PBE predicts that GaO3Sc (R3c) (remark: doubtful: it includes the strain energy of another functional's geometry) has a formation energy per atom of -2.62 eV atom⁻¹.
PBE predicts that ordered Hf0.25Ti0.75O2 (Immm) has a formation energy per atom of -3.11 eV atom⁻¹.
LDA predicts that Ni3Ru (Pmmn) (remark: doubtful: it includes the strain energy of another functional's geometry) has a formation energy per atom of 0.11 eV atom⁻¹.
PBE predicts that BaMnO6SrTi (Pmmm) (remark: doubtful: it includes the strain energy of another functional's geometry) has a formation energy per atom of -2.67 eV atom⁻¹.
PBE+D3(BJ) predicts that AsGaIn2P2 (Cm) (remark: doubtful: it includes the strain energy of another functional's geometry) has a formation energy per atom of -0.25 eV atom⁻¹.
PBEsol gives ordered FeTe1.75S0.25 (R3) (remark: doubtful: it includes the strain energy of another functional's geometry) a formation energy per atom of -0.17 eV atom⁻¹.
PET-OMat-S (machine-learned potential) predicts that a sheet of In5GaTe3Se3 has a formation energy per atom of -0.43 eV atom⁻¹.
PBEsol predicts that AgAl2Co (P4/mmm) has a formation energy per atom of -0.36 eV atom⁻¹.
PBEsol predicts that C2Li3NaO6 (C2/m) (remark: doubtful: it includes the strain energy of another functional's geometry) has a formation energy per atom of -1.81 eV atom⁻¹.
PET-OMAD-S (machine-learned potential) gives Mg3Se3TeZn (Imma) a formation energy per atom of -0.91 eV atom⁻¹.
PET-OMAD-S+D3(BJ) (machine-learned potential) gives Hf4S12SnTi (P-1) a formation energy per atom of -1.45 eV atom⁻¹.
r2SCAN predicts that a sheet of 1T-HfSe2 (P-3m1) (1 layer) (remark: doubtful: it includes the strain energy of another functional's geometry) has a formation energy per atom of -1.54 eV atom⁻¹.